compound & symmetry & system & functional & result & measured \\
\hline
LiLuMg$_{18}$Se$_{16}$S$_{4}$(001) & P4/m, #83 & - & r2SCAN+rVV10 & surface energy per unit area 0.5 J/m² & - \\
ZrNb$_{2}$SnH$_{6}$ & I4/mmm, #139 & - & r²SCAN & logarithmic average phonon frequency ω$_{log}$ in r2SCAN 15.8 meV; defect-free London length λ$_{L}$ with the r2SCAN functional 81 nm; intrinsic coherence length ξ$_{0}$ from r²SCAN 66 nm; superconducting gap variation over the Fermi surface (r2SCAN) 43 %; λ⟨ω²⟩ (r2SCAN) 1125 meV²; thermodynamic critical magnetic field at 0 K 47 mT & - \\
SrAgAl$_{4}$Si$_{2}$ & R$\bar{3}$m, #166 & spin-orbit: if heavy & phonons alone in r2SCAN, at 300 K & ρ$_{ph}$(300 K) from r2SCAN with any SOC correction 24.16 μΩ cm; conduction-electron mean free path at room temperature calculated with r2SCAN plus any correction for spin-orbit interaction 15.3 nm & - \\
PbBiSbTe & R3m, #160 & temperature: 300, bands: hse06 & Boltzmann transport at a constant relaxation time (r2SCAN's bands fitted to HSE06's, with spin-orbit coupling) & intrinsic (undoped) thermoelectric power at room temperature 8 uV/K & - \\
breyite (CaSiO$_{3}$) & - & - & r²SCAN & a-axis lattice thermal conductivity at room temperature (r2SCAN, phonon BTE) 2.83 W m-1 K-1; phonon thermal conductivity along b at room temperature from r²SCAN Boltzmann transport calculations 2.83 W m-1 K-1; phonon thermal conductivity along the c axis at room temperature from r2SCAN Boltzmann transport calculations 2.82 W m-1 K-1; κ-weighted median phonon MFP (r2SCAN, BTE, 300 K) 19.1 nm; average lattice thermal conductivity κ$_{L}$ at room temperature without isotope scattering (Boltzmann transport equation, r2SCAN) 2.98 W m-1 K-1; four-phonon contribution to the total scattering rate of heat-carrying phonons at room temperature (BTE, r2SCAN) 6.6 % & thermal conductivity 4.03 W/(m K) (wollastonite, polycrystal, 298 K), thermal conductivity 4.03 W/(m K) (wollastonite, polycrystal, 298 K, mineral aggregate, average over orientations) \\
Cs2MgTiMo4O16 & P-1 & - & r²SCAN & incompressibility 12 GPa & - \\
LiGaTi2O6 & R3 & - & r2SCANh & high-frequency dielectric constant ε$_{∞}$ 4.83; lowest zone-centre optical mode frequency 200 cm⁻¹; highest zone-centre vibrational frequency including the LO shift 849 cm⁻¹ & - \\
Zn$_2$CuLuTe$_4$ & R3m & - & r2SCAN+rVV10 & net magnetic moment μ 0.0 Bohr magnetons per atom & - \\
LiVO$_{3}$ & P2$_{1}$/c, #14 & - & r²SCAN & volume 12 Å³ per atom & - \\
Cd3Ga2Si2P4S4 & P-4 & - & r²SCAN & calculated density 3.94 g/cm3; energy above the lowest-energy combination of other phases 18 meV per atom; crystal binding energy relative to isolated atoms 3.48 eV atom⁻¹ & - \\
BaHfSe$_{3}$ & P6$_{3}$/mmc, #194 & - & r2SCAN+rVV10 & calculated density 6.55 g/cm3; energy above the lowest-energy combination of other phases 61 meV per atom; crystal binding energy relative to isolated atoms 5.29 eV atom⁻¹; density of states at the Fermi level 0.02 per eV per atom & - \\
Mo$_{2}$SiAs(11$\bar{2}$3) & P$\bar{6}$m2, #187 & - & r²SCAN & surface energy per unit area 2.2 J/m² & - \\